DFT results

When a 2D sheet of BiSnSbTe4 [R3m, #160] (layer number N = 1) is calculated with HSE06@PBE (remark: doubtful), the VBM depth below vacuum is 5.1 eV.